Calculated properties

the Σ59 (553)[1-10] symmetric tilt grain boundary in diamond-cubic Si by r²SCAN (remark: not checked against measurements; may depend on the cell's size) → ideal work of separation referenced to relaxed pristine surfaces 2.91 J/m2